DFT results

LDA gives monoclinic POF (P2₁) a calculated smallest direct gap of 3.412 eV.
GGA-PBEsol predicts that monoclinic RbCr₅S₈ (C2/m) (+1% biaxial strain in the (001) plane) has a magnetic moment of 1.1 μB per atom.
rigid-ion Morse (force field) gives monoclinic lithium chromium oxide (LiCrO₂) (C2/m) (+0.75% biaxial strain in the (001) plane) (remark: doubtful: it relaxed to a cell whose proportions differ from the given one's by over 8%) an energy relative to the unstrained cell of 1.238 meV/atom and a mean in-plane stress, positive in tension of 2.977 GPa.
SCAN+rVV10 predicts that tetragonal LuCuNiGe₂ (I4̄m2) has a calculated band gap of 0.0 eV.
PET-OMAD-S (machine-learned potential) gives In6N5As (P31m) a formation energy of 0.0 eV per atom.
HISS gives tetragonal HfZrNbSb (I4/mmm) (on the lattice of ZrTiNbSb) a density of states within about 0.2 eV of the Fermi level of 0.373 states/eV per atom.
MACE-MPA-0 (machine-learned potential) predicts that tetragonal CeCu₂BiO₂Se₂ (P4mm) has a formation energy of -1.4 eV per atom.
PBEsol+DMFT gives cubic Ni₂CuSn (Fm3̄m) (+2% uniaxial strain along [110]) a largest lasting moment of a d shell in the paramagnet of 0.063 μB, a largest instantaneous moment of a d shell of 0.935 μB and a mass enhancement of the quasiparticles of 1.278.